Computed values

compound & space group & theory & photoluminescence (PL) emission energy of divalent manganese from r2SCAN with a Hubbard U correction [eV] \\
\hline
tetragonal Cl10Cs4Mg3 & I4/mmm & r2SCAN+U, scaled to measurement & 2.21 \\
CTGS (Ca3Ga3O14Si2Ta) & - & r2SCAN+U, scaled to measurement & 2.11 \\
Mg3Se2S & Cc & r2SCAN+U, scaled to measurement & 2.41 \\
tetragonal ordered Mg0.2Zn0.8Se & I-4 & r2SCAN+U, scaled to measurement & 2.24 \\
trigonal Al2Mg2SSe4 & P-3m1 & r2SCAN+U, scaled to measurement & 1.74 \\
triclinic CaGeO5Zr & P-1 & r2SCAN+U, scaled to measurement & 1.98 \\
double perovskite Ba2MgO6Te & - & r2SCAN+U, scaled to measurement & 2.25 \\
Rb3Ca2F7 & I4/mmm & r2SCAN+U, scaled to measurement & 2.10 \\
monoclinic Ca2O9Rb2Si3 & Pc & r2SCAN+U, scaled to measurement & 1.99 \\
leiteite (As2O4Zn) & - & r2SCAN+U, scaled to measurement & 2.15 \\
hexagonal Mg2O8Sn3 & P6_3mc & r2SCAN+U, scaled to measurement & 2.14 \\
double perovskite GeLa2MgO6 & - & r2SCAN+U, scaled to measurement & 1.64 \\